Computed values

Task: estimate the DD-RSH-CAM with spin-orbit coupling result for SrTeO4 (space group Pbcn).
Answer: theoretical Eg^dir − Eg (DD-RSH-CAM) 0.01 eV